{"formula": "Mg₂CdZnSe₃S", "sg": "Cm", "xc": "PBEsol+U", "remark": "doubtful: it includes the strain energy of another functional's geometry", "energy of mixing from Mg2CdZnSe4 and Mg2CdZnS4 in the I-42m structure [meV/atom]": 3.328}